Simulation summary

Calculations on the reaction [C8H17O3P]H* + Ru(EtCp)2 → [C8H17O3P]Ru(EtCp)* + EtCpH (Ru(EtCp)2 = bis(ethylcyclopentadienyl)ruthenium) at a full inhibitor layer of octylphosphonic acid (bound by OctPO3H2 + OH* → PC8H18O3* + H2O; 0.7 per nm²) on methylated a-SiO2 (SiOCH model) with 2.8 Si-CH3 and 1.4 OH per nm² (1.45 nm² surface unit cell) with optB88-vdW//r2SCAN+rVV10 (remark: not checked against measurements; an unconfirmed saddle; one patch of a glass that a learned potential made; the slab may have a lower form) yield a transition-state energy (relative to the separated reactants) of 0.86 eV and an activation barrier (from the adsorbed state) of 2.05 eV.